Calculations on Rh6Mg5P (C2/m, No. 12) with HSE yield a density of states within about 0.4 eV of the Fermi energy of 0.258 states/eV per atom. With HSE, we obtain for the point defect Ar_{i}× in Sc2AsSe (P4/mmm, No. 123) (32-atom cell, from the pure elements) (remark: doubtful: it includes the strain energy of another functional's geometry) a defect formation energy of 8.03 eV. Calculations on Sc5Y2N7(001) surface (C2/m, No. 12) (14.3 Å film) with HSE yield a calculated E_gap of 1.25 eV. Calculations on LaRb3Cl6(010) surface (C2/m, No. 12) (16.0 Å film) with GGA-PBEsol yield an ionization energy of 6.90 eV. With r2SCAN+rVV10, we obtain for MnPdCaGe2(100) surface (I-4m2, No. 119) (6.2 Å film) a density of states within about 0.2 eV of the Fermi energy of 0.447 states/eV per atom, a spin polarization near E_F of 26.66 % and a largest local magnetic moment (spin contribution) of 3.981 Bohr magnetons. Calculations on the point defect Al_{Pt}× in Al3NiPtRh (P4mm, No. 99) (24-atom cell, from the pure elements) with WC (remark: doubtful: it includes the strain energy of another functional's geometry) yield a defect formation energy of 2.05 eV. With GGA-PBEsol, we obtain for the (10-10) surface of Ti3Cu4Si2 (P-62m) (15.7 Å film) a density of states within about 0.2 eV of the Fermi energy of 0.592 states/eV per atom. With GGA-PBEsol, we obtain for Li substituting for Ni (site 3 of 3) in VPd4Ni3Ge4 (P-4m2) (1 in 12) a density of states within about 0.4 eV of the Fermi energy of 0.534 states/eV per atom, a spin polarization near E_F of -5.52 %, a cell spin magnetic moment of 6.733 Bohr magnetons and a largest local magnetic moment (spin contribution) of 1.326 Bohr magnetons. Calculations on the point defect Al_{Pb} (site 1 of 2) in SnHfPb2O6 (R3, No. 146) (1 in 6) with vdW-DF-cx (remark: doubtful: it includes the strain energy of another functional's geometry) yield a ΔE_sub of -1.53 eV. With DSH, we obtain for the point defect Cd_{Zn}× in ordered Cd0.5Hg0.25Zn0.25Te (Pmm2, No. 25) (32-atom cell) a calculated widest band gap in the vicinity of the Fermi level of 1.399 eV and a calculated energy gap between occupied and unoccupied states of 1.399 eV. Calculations on AgNiSrGe(100) surface (P4/nmm, No. 129) (4.0 Å film) with GGA-PBEsol yield an average nearest-neighbor distance ⟨d_NN⟩ of 2.532 angstrom, a distance between the top and bottom atomic planes of the slab of 3.017 angstrom and a shortest interatomic distance of 2.242 angstrom. Calculations on CdZnSSe (P3m1) with HSE yield a length of lattice vector a of 4.081 angstrom and a unit cell dimension c of 26.95 angstrom. Calculations on the (110) surface of Pb3SnSe3Te (P4mm) (9.4 Å film) with r²SCAN yield a surface energy of 0.25 J/m^2. With HSE06+BSE, we obtain for HfAl2MgO6 (R3, No. 146) a lowest direct exciton binding energy of 0.830 eV, an optical gap (lowest bright exciton) of 6.250 eV and a BSE refractive index at 589 nm of 1.946. With r²SCAN, we obtain for CuGePS(11-20) surface (R3m, No. 160) (9.3 Å film) a CBM depth below vacuum of 4.79 eV. Calculations on the (11-20) surface of CsGaBiH (P3m1) (11.3 Å film) with DFT-LDA yield an ionization energy of 3.88 eV. Calculations on HoKS2 (R-3m, No. 166) with HSEsol (remark: not the ground state) yield a largest local magnetic moment (spin contribution) of 3.996 Bohr magnetons. Calculations on the point defect Ni_{Zn} in Ga3Zn2Ca (P6/mmm, No. 191) (1 in 12) with GGA-PBEsol yield a density of states within about 0.4 eV of the Fermi energy of 0.336 states/eV per atom. With r²SCAN, we obtain for a (110) film of LaAu2 (about 8 Å thick, with Cu for the outermost Au) an E_vac − E_F of 3.24 eV. With GGA-PBEsol, we obtain for SnIn2Ni6Sb(11-20) surface (P-6m2, No. 187) (8.3 Å film) an E_vac − E_F of 4.66 eV. With SG4, we obtain for the point defect V_{Bi}× in BiSnAg2Au2 (I4mm, No. 107) (30-atom cell) a density of states within about 0.4 eV of the Fermi energy of 0.360 states/eV per atom. With r2SCAN+rVV10, we obtain for As substituting for Te (next to 3 Sc) in Sc2GeSb2Te7 (P-3m1) (1 in 21) a calculated widest band gap in the vicinity of the Fermi level of 0.514 eV and a calculated energy gap between occupied and unoccupied states of 0.000 eV. Calculations on magnesium selenite(100) surface (Pnma, No. 62) (8.8 Å film) with r²SCAN yield a CBM depth below vacuum of 3.13 eV. With DFT-LDA, we obtain for Ag3Br2Cl2(110) surface (P-1, No. 2) (9.2 Å film) (remark: doubtful: it includes the strain energy of another functional's geometry) a surface energy of 0.28 J/m^2.